DFT results

## B/La co-substituted wurtzite AlN with cation-site fractions of 8.33% B and 8.33% La, stress-free, single Al₄₀B₄La₄N₄₈ special quasirandom structure, collective polarization reversal through the hexagonal-BN-like intermediate
r²SCAN+rVV10 results
average displacement of the anions with respect to the cations: 1.175 angstrom
effective anion charge averaged over the switching path: -2.96 e